DFT results

Q: What does GFN1-xTB (tight binding) give for the neutral O interstitial (O_{i}) in Ge2Si (P3m1) (36-atom cell) (remark: doubtful)?
A: The calculated gap between the highest occupied and lowest unoccupied levels is 0.000 eV.

Task: estimate the GGA-PBEsol result for Co3Zn2O8 (P63mc).
Answer: calculated gap between the highest occupied and lowest unoccupied levels 0.084 eV